Relaxed structures from a DFT study of these cases:
- Si on Ga's site with added H near the interface of Al2O3 on Al0.25Ga0.75N(0001)
- Si on Ga's site near the interface of Al2O3 on Al0.25Ga0.75N(0001)

They can include metastable forms and reference structures, such as a clean host or a free molecule. Learned potentials proposed many of the starting structures, and made any amorphous part.

A periodic cell (Al71Ga55H5N75O79Si, charge +1, net moment 1 μB), relaxed in r2SCAN:
286
Lattice="11.4785 0 0 -0.4415 11.47 0 -0.3357 -0.4538 23.5157" pbc="T T T"
N 3.487 0.888 0.02
N 5.573 3.18 0.049
N 2.524 4.003 0.126
N 10.944 4.797 0.117
N 7.837 5.497 0.073
N 0.796 10.095 0.067
N 0.349 1.685 0.206
N 8.717 2.401 0.158
N 4.706 6.292 0.211
N 6.914 8.594 0.191
N 6.531 0.165 0.324
N 1.73 7.082 0.282
N 10.034 7.846 0.333
N 3.941 9.331 0.26
N 9.109 10.925 0.336
Al 5.169 1.461 0.728
Ga 2.177 2.181 0.721
Ga 7.342 3.722 0.689
Ga 10.468 3.01 0.751
Ga 4.318 4.465 0.768
Ga 1.213 5.255 0.805
Ga 9.563 5.999 0.806
Ga 6.534 6.764 0.783
Al 3.48 7.575 0.847
Ga 0.351 8.355 0.847
Ga 2.56 10.627 0.759
Ga 10.951 11.341 0.81
Al 8.278 0.722 0.884
Ga 8.658 9.096 0.897
Al 5.659 9.838 0.862
N 5.163 1.393 2.679
N 2.146 2.169 2.703
N 10.507 2.975 2.712
N 7.391 3.729 2.699
N 4.307 4.491 2.733
N 6.516 6.799 2.748
N 3.388 7.56 2.74
N 2.543 10.669 2.729
N 8.234 0.683 2.768
N 1.229 5.305 2.766
N 9.603 6.013 2.766
N 0.388 8.308 2.794
N 8.714 9.093 2.819
N 5.653 9.892 2.754
N 10.94 11.372 2.761
Al 6.494 0.185 3.34
Al 3.435 0.933 3.336
Ga 0.358 1.704 3.349
Ga 5.631 3.194 3.319
Ga 2.54 3.975 3.338
Ga 4.743 6.283 3.349
Ga 3.861 9.365 3.345
Ga 8.728 2.476 3.354
Ga 10.939 4.75 3.381
Ga 7.827 5.503 3.361
Al 1.674 7.045 3.372
Ga 10.061 7.807 3.355
Ga 6.944 8.58 3.405
Ga 0.801 10.114 3.394
Ga 9.154 10.89 3.393
N 6.516 0.178 5.245
N 3.397 0.893 5.26
N 0.304 1.731 5.313
N 8.779 2.472 5.321
N 5.642 3.215 5.285
N 2.536 3.977 5.297
N 7.816 5.549 5.332
N 4.786 6.316 5.314
N 1.652 7.038 5.282
N 10.029 7.838 5.309
N 3.834 9.387 5.304
N 10.912 4.719 5.36
N 6.989 8.561 5.37
N 0.815 10.117 5.356
N 9.164 10.826 5.363
Ga 11.384 -0.073 5.944
Ga 8.279 0.677 5.922
Ga 5.169 1.429 5.899
Ga 2.093 2.192 5.94
Al 10.496 2.964 5.947
Ga 7.413 3.732 5.914
Ga 4.313 4.505 5.884
Ga 1.219 5.251 5.944
Ga 9.604 6.05 5.916
Al 6.519 6.804 5.905
Ga 3.422 7.582 5.909
Ga 0.325 8.318 5.912
Al 8.739 9.067 5.913
Ga 5.628 9.869 5.909
Al 2.543 10.628 5.923
N 4.267 4.494 7.829
N 6.519 6.802 7.796
N 2.546 10.588 7.83
N -0.057 -0.021 7.899
N 8.295 0.684 7.889
N 5.161 1.441 7.854
N 2.058 2.228 7.922
N 10.491 2.939 7.865
N 7.458 3.716 7.874
N 1.248 5.221 7.925
N 9.652 6.176 7.915
N 3.403 7.626 7.867
N 0.217 8.25 7.907
N 8.835 8.972 7.853
N 5.596 9.865 7.863
Ga 5.631 3.239 8.436
Ga 4.739 6.294 8.412
Ga 6.952 8.592 8.441
Ga 6.5 0.189 8.505
Ga 3.389 0.918 8.511
Al 0.332 1.711 8.542
Al 8.751 2.446 8.467
Al 2.575 3.964 8.478
Ga 10.911 4.748 8.511
Ga 7.835 5.544 8.471
Ga 1.665 7.035 8.506
Si 10.063 7.82 8.509
Al 3.852 9.373 8.473
Ga 0.78 10.101 8.541
Ga 9.216 10.883 8.505
H 10.49 9.589 9.372
N 8.774 2.466 10.349
N 4.761 6.279 10.329
N 10.053 7.743 10.304
N 5.602 3.272 10.37
N 2.653 3.977 10.387
N 7.807 5.537 10.411
N 6.936 8.695 10.367
N 3.858 9.413 10.366
N 6.454 0.207 10.464
N 3.364 0.889 10.48
N 0.301 1.684 10.492
N 10.873 4.7 10.475
N 1.689 7.027 10.471
N 0.861 10.045 10.516
N 9.2 10.898 10.465
Ga 7.399 3.712 10.917
Ga 1.241 5.195 10.892
Ga 5.117 1.518 11.032
Al 4.382 4.561 10.987
Ga 6.493 6.858 10.964
Ga 3.495 7.599 10.976
Ga 8.726 9.113 10.989
Al 5.593 9.91 10.993
Ga 8.256 0.7 11.078
Ga 2.085 2.229 11.074
Al 10.455 2.928 11.05
Ga 0.351 8.254 11.134
Al 2.568 10.602 11.122
Ga -0.058 -0.17 11.207
Ga 9.532 5.984 11.165
H 8.301 0.671 12.61
O 7.338 3.365 12.746
O 4.75 4.769 12.742
O 1.173 4.989 12.714
O 6.608 7.342 12.72
O 5.343 9.906 12.73
O 4.731 2.03 12.846
O 3.878 7.479 12.774
O 9.101 8.918 12.778
O 10.406 2.977 12.868
O 2.598 10.779 12.912
O 1.868 2.424 12.987
O 9.022 6.104 12.985
O 0.224 7.858 13.007
O -0.241 10.724 12.99
Al 5.692 3.39 13.629
Al 8.167 7.636 13.557
Al 0.51 3.57 13.675
Al 5.329 8.291 13.701
Al 8.758 2.849 13.753
Al 3.995 6.031 13.801
Al 0.843 6.37 13.779
Al 4.175 10.736 13.84
Al 3.316 2.172 13.992
Al 10.583 9.183 13.952
Al 1.147 11.152 14.194
O 8.692 1.276 14.616
O -0.354 5.336 14.582
O 2.411 6.176 14.646
O 6.978 8.562 14.743
O 5.551 0.407 14.817
O 4.147 3.55 14.836
Al 9.347 5.697 14.796
O 5.112 6.775 14.911
O 4.254 9.305 14.869
O 3.101 0.689 14.995
O 9.618 7.598 14.966
O 0.443 0.791 15.066
O 6.696 2.915 15.081
O 9.036 3.949 15.052
O 0.744 9.628 15.105
O 9.467 10.19 15.092
Al 10.168 0.443 15.261
Al 7.051 1.088 15.442
O 0.872 3.35 15.402
O 7.533 5.854 15.497
Al 8.003 9.547 15.845
Al 6.519 7.232 16.009
Al 7.503 4.143 16.178
Al -0.105 4.743 16.331
Al 4.518 0.761 16.361
Al 2.36 6.362 16.419
O 7.274 11.015 16.416
Al 0.557 1.928 16.557
Al 4.349 3.875 16.583
Al 4.038 9.037 16.562
O 2.522 8.11 16.727
O 10.309 1.287 16.779
O 9.751 5.692 16.802
Al 0.991 9.111 16.77
O 0.735 6.166 16.851
Al 9.659 7.473 16.907
O 6.156 1.348 17.04
O 7.995 8.162 16.967
O 3.817 2.277 17.125
O 5.933 4.437 17.218
O 5.319 7.949 17.219
O 3.264 5.123 17.286
O 10.802 8.793 17.291
O 3.956 10.669 17.299
O -0.201 3.416 17.55
O 8.49 3.71 17.664
Al 7.163 0.297 17.942
O 1.518 1.326 17.991
Al 9.61 2.39 17.954
O 1.565 9.81 18.358
Al 9.078 5.252 18.557
O 8.487 1.116 18.658
Al 3.264 2.238 18.806
O 9.725 7.115 18.851
Al 5.067 7.585 18.943
Al 5.888 4.551 19.045
Al 10.275 9.22 18.97
Al 1.521 -0.08 19.101
O 5.899 10.713 19.096
O 2.104 3.597 19.21
Al 2.921 5.227 19.245
O 8.677 10.023 19.209
Al 4.084 10.575 19.221
O -0.635 10.931 19.18
Al 0.277 3.37 19.338
O 4.645 5.922 19.301
O 3.74 8.735 19.26
O 1.679 6.566 19.351
O 3.398 0.532 19.473
O 10.558 2.068 19.482
O 4.788 3.194 19.522
O 10.64 4.847 19.497
Al 1.941 8.37 19.524
Al 9.845 0.399 19.57
O 7.524 5.128 19.572
Al -0.187 6.579 19.696
Al 7.104 9.608 19.73
O 6.492 8.014 19.809
O 0.112 8.435 19.95
O 1.578 -0.342 21.021
O 6.703 1.989 21.224
O 0.54 3.529 21.222
O 3.034 5.045 21.177
O 3.978 10.531 21.196
O 9.289 0.529 21.297
O 2.04 8.587 21.347
O 3.4 2.208 21.433
Al 5.218 2.853 21.409
O 5.784 4.677 21.425
Al 3.178 0.38 21.549
O 8.923 3.767 21.474
Al 7.58 5.047 21.509
O 10.81 6.291 21.461
O 7.227 9.677 21.502
O 8.01 6.842 21.609
O 4.814 7.558 21.601
O 10.014 9.198 21.627
Al 0.466 9.52 21.627
Al 10.583 4.466 21.711
Al 8.323 2.037 21.772
Al 2.232 3.559 21.756
Al 6.615 7.992 21.756
Al 4.46 5.813 21.856
Al 3.662 8.922 21.907
Al 9.62 7.46 22.019
Al 8.74 10.397 22.03
H 0.006 1.207 22.699
H 6.224 -0.306 22.813
H 1.361 6.647 22.776

A periodic cell (Al71Ga55H5N75O79Si, charge +2), relaxed in r2SCAN:
286
Lattice="11.4785 0 0 -0.4415 11.47 0 -0.3357 -0.4538 23.5157" pbc="T T T"
N 3.484 0.89 0.02
N 5.571 3.182 0.051
N 2.523 4.004 0.127
N 10.941 4.798 0.119
N 7.833 5.498 0.076
N 0.795 10.096 0.07
N 0.347 1.685 0.209
N 8.714 2.402 0.162
N 4.704 6.294 0.215
N 6.912 8.596 0.195
N 6.528 0.167 0.329
N 1.727 7.082 0.284
N 10.031 7.847 0.339
N 3.939 9.332 0.262
N 9.107 10.926 0.342
Al 5.166 1.462 0.726
Ga 2.175 2.183 0.718
Ga 10.466 3.011 0.748
Ga 7.339 3.723 0.686
Ga 4.315 4.466 0.767
Ga 1.211 5.256 0.804
Ga 9.561 6 0.805
Ga 6.532 6.766 0.783
Al 3.477 7.576 0.847
Ga 0.349 8.356 0.846
Ga 2.558 10.628 0.758
Ga 10.949 11.341 0.811
Al 8.275 0.723 0.886
Ga 8.655 9.097 0.9
Al 5.656 9.839 0.861
N 5.159 1.395 2.68
N 2.141 2.171 2.704
N 10.504 2.975 2.713
N 7.387 3.73 2.701
N 4.304 4.492 2.736
N 3.384 7.561 2.743
N 2.541 10.67 2.731
N 8.231 0.684 2.775
N 1.225 5.307 2.769
N 9.599 6.012 2.769
N 6.512 6.8 2.751
N 0.385 8.308 2.796
N 8.712 9.094 2.826
N 5.65 9.892 2.757
N 10.937 11.372 2.768
Al 6.487 0.186 3.333
Al 3.43 0.935 3.331
Ga 0.356 1.705 3.343
Ga 8.725 2.481 3.346
Ga 5.626 3.195 3.314
Ga 2.536 3.977 3.334
Ga 4.739 6.285 3.345
Ga 3.858 9.366 3.341
Ga 10.937 4.75 3.376
Ga 7.821 5.504 3.355
Al 1.669 7.047 3.373
Ga 10.06 7.806 3.35
Ga 6.94 8.58 3.401
Ga 0.8 10.112 3.389
Ga 9.152 10.89 3.391
N 6.506 0.179 5.244
N 3.391 0.895 5.259
N 0.301 1.731 5.314
N 8.774 2.477 5.322
N 5.636 3.217 5.286
N 2.53 3.979 5.298
N 7.809 5.55 5.333
N 4.781 6.318 5.315
N 1.644 7.043 5.291
N 10.028 7.833 5.311
N 3.834 9.387 5.305
N 10.909 4.715 5.361
N 6.986 8.562 5.375
N 0.815 10.114 5.358
N 9.16 10.826 5.379
Ga -0.085 -0.072 5.929
Ga 8.265 0.686 5.891
Ga 5.16 1.433 5.89
Ga 2.089 2.195 5.934
Al 10.494 2.963 5.941
Ga 7.405 3.735 5.905
Ga 4.307 4.508 5.877
Ga 1.214 5.253 5.939
Ga 9.6 6.042 5.899
Al 6.513 6.805 5.9
Ga 3.417 7.584 5.904
Ga 0.318 8.322 5.917
Al 8.737 9.056 5.903
Ga 5.625 9.868 5.901
Al 2.544 10.629 5.914
N 4.26 4.497 7.825
N 6.515 6.806 7.797
N 2.551 10.591 7.825
N -0.06 -0.041 7.9
N 8.27 0.696 7.882
N 5.151 1.445 7.853
N 2.047 2.229 7.923
N 10.485 2.928 7.869
N 7.45 3.717 7.876
N 1.24 5.228 7.926
N 9.644 6.159 7.906
N 3.395 7.629 7.867
N 0.191 8.276 7.936
N 8.852 8.972 7.861
N 5.599 9.868 7.866
Al 8.744 2.452 8.449
Ga 5.619 3.244 8.424
Ga 4.731 6.297 8.407
Ga 6.953 8.592 8.436
Ga 9.181 10.893 8.361
Ga 6.479 0.192 8.488
Ga 3.379 0.922 8.503
Al 0.326 1.7 8.537
Al 2.568 3.968 8.472
Ga 10.911 4.74 8.505
Ga 7.825 5.544 8.464
Ga 1.655 7.043 8.506
Si 10.052 7.781 8.497
Al 3.853 9.372 8.467
Ga 0.801 10.105 8.529
H 10.2 10.05 9.948
N 8.771 2.45 10.348
N 4.757 6.279 10.327
N 10.056 7.74 10.287
N 9.462 10.658 10.326
N 5.596 3.274 10.363
N 2.654 3.982 10.384
N 7.809 5.541 10.412
N 6.922 8.696 10.366
N 3.863 9.414 10.362
N 6.446 0.218 10.471
N 3.35 0.885 10.475
N 0.302 1.69 10.502
N 10.869 4.694 10.471
N 1.689 7.029 10.469
N 0.86 10.043 10.502
Ga 7.383 3.733 10.905
Ga 1.239 5.199 10.889
Ga 5.079 1.536 11.028
Al 4.379 4.565 10.989
Ga 6.478 6.85 10.973
Ga 3.493 7.6 10.977
Ga 8.689 9.02 11.022
Al 5.583 9.904 11.003
Ga 8.139 0.811 11.109
Ga 2.093 2.247 11.081
Al 10.459 2.933 11.061
Ga 0.351 8.251 11.134
Al 2.569 10.589 11.117
Ga 9.542 5.983 11.167
Ga 0.049 -0.11 11.278
H 8.665 0.295 12.442
O 7.34 3.255 12.708
O 4.775 4.764 12.742
O 1.178 4.992 12.707
O 6.615 7.351 12.72
O 5.344 9.921 12.736
O 4.711 2.022 12.839
O 3.894 7.483 12.769
O 9.097 8.905 12.791
O 10.4 2.979 12.87
O 2.59 10.764 12.903
O 1.861 2.426 12.987
O 9.022 6.091 12.985
O 0.224 7.853 13.003
O -0.234 10.726 13.012
Al 5.686 3.364 13.633
Al 8.166 7.619 13.582
Al 0.505 3.589 13.684
Al 5.335 8.304 13.712
Al 8.758 2.857 13.773
Al 4.014 6.036 13.798
Al 0.856 6.37 13.782
Al 4.162 10.747 13.85
Al 3.301 2.165 14.001
Al 10.588 9.157 13.979
Al 1.158 11.136 14.22
O 8.685 1.237 14.526
O -0.343 5.317 14.57
O 2.428 6.171 14.636
O 6.984 8.566 14.747
O 5.559 0.418 14.808
O 4.162 3.529 14.837
Al 9.363 5.694 14.81
O 5.122 6.782 14.911
O 4.258 9.313 14.873
O 3.115 0.662 14.982
O 9.635 7.595 14.963
O 0.454 0.778 15.078
O 6.729 2.917 15.062
O 9.045 3.948 15.063
O 0.742 9.604 15.105
O 9.472 10.186 15.091
Al 10.17 0.442 15.238
Al 7.066 1.08 15.431
O 0.887 3.346 15.402
O 7.543 5.86 15.485
Al 8.009 9.55 15.853
Al 6.525 7.235 16.018
Al 7.505 4.15 16.185
Al -0.089 4.747 16.336
Al 4.535 0.763 16.366
Al 2.375 6.368 16.411
O 7.288 11.027 16.41
Al 0.551 1.932 16.559
Al 4.347 3.871 16.587
Al 4.046 9.042 16.57
O 10.279 1.33 16.732
O 2.534 8.112 16.724
O 9.763 5.691 16.792
O 0.739 6.193 16.813
Al 0.994 9.094 16.777
Al 9.667 7.469 16.922
O 6.171 1.358 17.028
O 8.002 8.158 16.963
O 3.818 2.27 17.123
O 5.934 4.439 17.21
O 5.326 7.952 17.222
O 3.26 5.118 17.279
O 10.8 8.796 17.294
O 3.967 10.675 17.301
O -0.191 3.423 17.551
O 8.49 3.72 17.666
Al 7.168 0.305 17.941
O 1.512 1.323 17.984
Al 9.608 2.399 17.954
O 1.565 9.806 18.356
Al 9.079 5.255 18.566
O 8.493 1.12 18.655
Al 3.266 2.239 18.808
O 9.725 7.106 18.847
Al 5.068 7.588 18.948
Al 5.887 4.554 19.045
Al 10.278 9.233 18.972
Al 1.523 -0.08 19.097
O 5.903 10.721 19.094
O 2.106 3.596 19.209
Al 2.92 5.229 19.249
O 8.677 10.026 19.21
Al 4.088 10.578 19.228
O -0.635 10.94 19.174
Al 0.28 3.372 19.342
O 4.643 5.923 19.294
O 1.674 6.567 19.342
O 3.741 8.738 19.259
O 3.395 0.532 19.471
O 10.562 2.07 19.474
O 4.789 3.194 19.516
O 10.642 4.847 19.499
Al 1.941 8.371 19.527
Al 9.846 0.405 19.575
O 7.521 5.131 19.573
Al -0.189 6.581 19.704
Al 7.104 9.616 19.736
O 6.493 8.021 19.811
O 0.108 8.436 19.951
O 1.577 -0.343 21.019
O 6.701 1.989 21.225
O 0.54 3.53 21.223
O 3.032 5.048 21.176
O 3.977 10.532 21.197
O 9.29 0.534 21.3
O 2.038 8.586 21.348
O 3.401 2.21 21.43
Al 5.217 2.854 21.407
O 5.781 4.678 21.424
Al 3.175 0.381 21.549
O 8.921 3.769 21.476
Al 7.577 5.049 21.51
O 10.807 6.293 21.465
O 7.226 9.682 21.508
O 8.008 6.844 21.612
O 4.813 7.559 21.602
O 10.013 9.201 21.632
Al 0.465 9.521 21.63
Al 10.581 4.466 21.712
Al 8.32 2.039 21.774
Al 2.231 3.56 21.756
Al 6.615 7.995 21.757
Al 4.458 5.814 21.859
Al 3.66 8.923 21.908
Al 9.617 7.463 22.023
Al 8.74 10.4 22.035
H 0.002 1.205 22.702
H 6.224 -0.305 22.818
H 1.359 6.648 22.778

A periodic cell (Al71Ga55H5N75O79Si, charge +1, net moment 1 μB), relaxed in r2SCAN:
286
Lattice="11.4785 0 0 -0.4415 11.47 0 -0.3357 -0.4538 23.5157" pbc="T T T"
N 3.484 0.881 0.023
N 5.571 3.171 0.047
N 2.521 3.993 0.126
N 10.943 4.786 0.112
N 7.833 5.486 0.066
N 0.794 10.089 0.067
N 0.347 1.672 0.208
N 8.715 2.391 0.158
N 4.702 6.284 0.207
N 6.911 8.588 0.193
N 6.529 0.16 0.325
N 1.728 7.073 0.276
N 10.032 7.838 0.337
N 3.937 9.324 0.26
N 9.107 10.916 0.339
Al 5.166 1.453 0.73
Ga 2.173 2.171 0.723
Ga 10.468 2.998 0.748
Ga 7.339 3.711 0.686
Ga 4.315 4.456 0.764
Ga 1.211 5.247 0.801
Ga 9.56 5.985 0.796
Ga 6.53 6.753 0.775
Al 3.477 7.567 0.844
Ga 0.353 8.348 0.841
Ga 2.555 10.62 0.762
Ga 10.946 11.33 0.818
Al 8.276 0.713 0.888
Ga 8.655 9.089 0.901
Al 5.653 9.833 0.86
N 5.158 1.382 2.681
N 2.138 2.157 2.706
N 10.505 2.957 2.708
N 7.386 3.714 2.696
N 4.301 4.477 2.729
N 6.507 6.78 2.735
N 3.383 7.552 2.736
N 5.642 9.888 2.75
N 2.532 10.66 2.733
N 8.232 0.669 2.775
N 1.226 5.297 2.762
N 9.599 5.989 2.752
N 0.391 8.301 2.786
N 8.709 9.077 2.826
N 10.929 11.357 2.771
Al 6.49 0.177 3.344
Al 3.429 0.923 3.339
Ga 5.625 3.183 3.317
Ga 2.534 3.964 3.335
Ga 4.733 6.27 3.341
Ga 10.068 7.78 3.325
Ga 3.852 9.358 3.345
Ga 0.352 1.687 3.358
Ga 8.726 2.466 3.354
Ga 10.939 4.732 3.372
Ga 7.821 5.49 3.351
Al 1.67 7.037 3.371
Ga 6.923 8.563 3.381
Ga 0.791 10.105 3.405
Ga 9.146 10.875 3.411
N 6.514 0.172 5.251
N 3.389 0.884 5.263
N 0.295 1.705 5.324
N 8.778 2.464 5.318
N 5.634 3.204 5.284
N 2.528 3.965 5.293
N 10.919 4.692 5.348
N 7.808 5.538 5.323
N 4.768 6.3 5.303
N 1.645 7.032 5.284
N 10.044 7.788 5.267
N 6.953 8.535 5.336
N 3.822 9.383 5.305
N 0.796 10.108 5.373
N 9.144 10.785 5.4
Al 8.717 8.981 5.828
Ga 8.275 0.674 5.942
Ga 5.162 1.421 5.904
Ga 2.086 2.183 5.942
Al 10.495 2.947 5.95
Ga 7.405 3.722 5.908
Ga 4.304 4.493 5.881
Ga 1.217 5.242 5.941
Ga 9.607 6.009 5.896
Al 6.498 6.783 5.892
Ga 3.414 7.576 5.905
Ga 0.311 8.306 5.914
Ga 5.621 9.862 5.899
Al 2.529 10.622 5.93
Ga 11.36 -0.089 5.987
N 8.761 8.567 7.715
N 4.26 4.489 7.825
N 6.469 6.771 7.782
N 2.527 10.588 7.837
N -0.026 0.024 7.948
N 8.242 0.831 7.896
N 5.147 1.442 7.859
N 2.073 2.249 7.922
N 10.496 2.928 7.872
N 7.43 3.752 7.867
N 1.256 5.228 7.924
N 9.678 6.055 7.904
N 3.392 7.632 7.865
N 0.174 8.26 7.923
N 5.599 9.871 7.856
H 8.949 9.571 8.08
Ga 5.621 3.241 8.439
Ga 4.71 6.282 8.413
Ga 6.892 8.541 8.434
Ga 6.502 0.205 8.512
Ga 3.382 0.921 8.516
Al 8.73 2.537 8.483
Al 2.582 3.976 8.482
Ga 10.941 4.706 8.522
Ga 7.813 5.551 8.461
Ga 1.657 7.047 8.506
Si 10.074 7.662 8.485
Al 3.844 9.383 8.469
Al 0.368 1.748 8.562
Ga 0.756 10.111 8.561
Ga 9.223 11.227 8.684
N 4.76 6.298 10.332
N 10.049 7.78 10.259
N 6.947 8.724 10.349
N 8.77 2.515 10.368
N 5.601 3.29 10.376
N 2.658 4.001 10.391
N 7.806 5.571 10.401
N 3.853 9.429 10.362
N 6.45 0.225 10.465
N 3.358 0.902 10.486
N 0.316 1.727 10.508
N 10.879 4.725 10.487
N 1.684 7.047 10.469
N 0.828 10.064 10.514
N 9.214 11.019 10.61
Ga 7.392 3.757 10.933
Ga 1.245 5.215 10.901
Ga 8.748 9.178 10.946
Ga 5.113 1.533 11.034
Al 4.383 4.581 10.995
Ga 6.495 6.887 10.958
Ga 3.491 7.617 10.976
Al 5.592 9.929 10.988
Ga 8.216 0.77 11.147
Ga 2.097 2.257 11.087
Al 10.457 2.957 11.07
Ga 0.335 8.274 11.118
Al 2.552 10.611 11.119
Ga 9.531 6.018 11.155
Ga -0.033 -0.12 11.262
H 8.095 0.84 12.669
O 1.181 5.002 12.721
O 6.612 7.367 12.711
O 9.123 8.933 12.745
O 5.348 9.921 12.726
O 4.741 2.042 12.85
O 7.338 3.438 12.763
O 4.74 4.784 12.75
O 3.879 7.5 12.773
O 10.407 2.987 12.884
O 2.603 10.784 12.909
O 1.878 2.44 13.001
O 9.026 6.128 12.974
O 0.224 7.869 12.996
O -0.21 10.738 13.021
Al 8.178 7.667 13.535
Al 5.696 3.409 13.638
Al 0.513 3.585 13.684
Al 5.335 8.31 13.697
Al 8.748 2.861 13.766
Al 3.995 6.056 13.801
Al 0.845 6.386 13.779
Al 4.181 10.752 13.839
Al 10.594 9.193 13.947
Al 3.328 2.177 13.997
Al 1.168 11.153 14.216
O 8.717 1.288 14.639
O -0.353 5.354 14.583
O 2.413 6.192 14.649
O 6.991 8.578 14.735
O 5.568 0.412 14.819
O 4.163 3.549 14.846
Al 9.344 5.713 14.786
O 5.12 6.794 14.904
O 4.26 9.319 14.868
O 3.123 0.684 14.991
O 9.62 7.613 14.959
O 0.468 0.795 15.092
O 6.718 2.915 15.077
O 9.046 3.965 15.058
O 0.76 9.624 15.115
O 9.478 10.199 15.087
Al 10.189 0.45 15.274
Al 7.067 1.091 15.448
O 0.869 3.362 15.41
O 7.535 5.859 15.5
Al 8.014 9.556 15.843
Al 6.528 7.245 16.002
Al 7.512 4.15 16.182
Al -0.112 4.752 16.333
Al 4.534 0.762 16.363
Al 2.361 6.364 16.423
O 7.285 11.019 16.423
Al 0.565 1.94 16.572
Al 4.353 3.874 16.592
Al 4.044 9.04 16.56
O 2.531 8.11 16.735
O 10.323 1.286 16.796
O 9.751 5.702 16.806
Al 0.998 9.108 16.778
O 0.735 6.173 16.855
Al 9.662 7.481 16.907
O 6.166 1.352 17.044
O 8 8.17 16.964
O 3.82 2.273 17.125
O 5.938 4.434 17.221
O 5.326 7.953 17.217
O 3.265 5.122 17.286
O 10.805 8.797 17.295
O 3.964 10.67 17.301
O -0.199 3.424 17.556
O 8.496 3.714 17.667
Al 7.169 0.299 17.948
O 1.524 1.335 18.007
Al 9.614 2.393 17.962
O 1.57 9.81 18.364
Al 9.079 5.258 18.56
O 8.49 1.12 18.665
Al 3.257 2.233 18.805
O 9.727 7.122 18.858
Al 5.071 7.584 18.939
Al 5.888 4.549 19.049
Al 10.276 9.218 18.975
Al 1.524 -0.082 19.108
O 5.903 10.714 19.099
O 2.105 3.599 19.21
Al 2.922 5.226 19.247
O 8.678 10.025 19.211
Al 4.088 10.574 19.224
O -0.632 10.93 19.184
Al 0.28 3.372 19.342
O 4.646 5.921 19.301
O 3.745 8.733 19.264
O 1.681 6.566 19.354
O 3.401 0.527 19.477
O 10.562 2.069 19.488
O 4.786 3.191 19.521
O 10.639 4.849 19.503
Al 1.946 8.37 19.528
Al 9.85 0.399 19.573
O 7.524 5.128 19.573
Al -0.185 6.581 19.701
Al 7.106 9.607 19.731
O 6.495 8.012 19.809
O 0.115 8.436 19.954
O 1.58 -0.345 21.025
O 6.702 1.984 21.223
O 0.542 3.529 21.221
O 3.033 5.041 21.177
O 3.981 10.528 21.2
O 9.291 0.525 21.3
O 2.042 8.585 21.349
O 3.4 2.204 21.433
Al 5.216 2.847 21.406
O 5.783 4.672 21.421
O 8.922 3.761 21.473
Al 7.579 5.041 21.508
O 10.811 6.29 21.465
O 7.227 9.673 21.504
Al 3.179 0.376 21.552
O 8.009 6.837 21.611
O 4.815 7.554 21.603
O 10.013 9.193 21.629
Al 0.466 9.517 21.628
Al 10.582 4.462 21.706
Al 8.322 2.032 21.772
Al 2.232 3.554 21.756
Al 6.616 7.988 21.756
Al 4.459 5.808 21.853
Al 3.663 8.918 21.908
Al 9.618 7.457 22.022
Al 8.74 10.393 22.033
H 0.005 1.188 22.701
H 6.225 -0.308 22.814
H 1.361 6.637 22.77
